Calculated properties

Q: What does GAM give for CaCu$_{3}$Si$_{3}$GeO$_{12}$ in R$\bar{3}$, No. 148?
A: The average volume per atom is 9.0 A^3/atom.

Task: estimate the HISS result for potassium on the rubidium site (site 2 of 2) in CsRb$_{4}$Br$_{5}$ in Immm, No. 71 (1 in 12).
Answer: calculated widest band gap in the vicinity of the Fermi level 5.936 eV and calculated HOMO-LUMO gap 5.936 eV

Task: estimate the HISS+SOC result for phosphorus on the nitrogen site (site 1 of 8) in InGa$_{5}$Al$_{2}$N$_{8}$ in Cm, No. 8 (1 in 16).
Answer: calculated widest band gap in the vicinity of the Fermi level 3.113 eV and calculated HOMO-LUMO gap 3.113 eV

Q: What does TM give for the CaMg$_{3}$(0001) surface in P6$_{3}$/mmc, No. 194 (10.6 Å film)?
A: The surface energy σ is 0.74 J/m^2.

Q: What does BEEF-vdW give for the Ca$_{3}$ZnAl$_{3}$Ge$_{2}$(10$\bar{1}$0) surface in P$\bar{6}$2m, No. 189 (6.0 Å film)?
A: The density of states within about 0.2 eV of the Fermi energy is 0.915 states/eV per atom.

Task: estimate the HSE06 hybrid DFT result for CaHgBr$_{2}$ in R$\bar{3}$m, No. 166.
Answer: calculated minimum direct band gap 4.231 eV and hole effective mass (harmonic mean over directions) 1.289 m_e

Q: What does r2SCAN+SOC give for the MgAgCu$_{2}$(100) surface in I4/mmm, No. 139 (3.8 Å film)?
A: The surface energy σ is 1.15 J/m^2.

Task: estimate the r2SCAN meta-GGA result for the Au$_{4}$Cu$_{4}$In(100) surface in I4/m, No. 87 (8.0 Å film) (remark: doubtful).
Answer: density of states within about 0.2 eV of the Fermi energy 0.291 states/eV per atom